DFT results

formula & case & functional & ECN of Ge & mean bond distance of Ge to its bonded neighbours [Å] & ECN of Hf & mean bond distance of Hf to its bonded neighbours [Å] & ECN of Zr & mean bond distance of Zr to its bonded neighbours [Å] \\
\hline
Ge-alloyed polar Pca2₁ Hf$_{0.5}$Zr$_{0.5}$O$_{2}$ with Ge on 6.25% of cation sites & coherent with the (111) plane of the polar phase at -1% biaxial strain, in its own most stable orientation, one SQS supercell (Hf$_{15}$Zr$_{15}$Ge$_{2}$O$_{64}$) & r²SCAN+rVV10 & 5.5 & 1.911 & 6.5 & 2.114 & 6.6 & 2.131 \\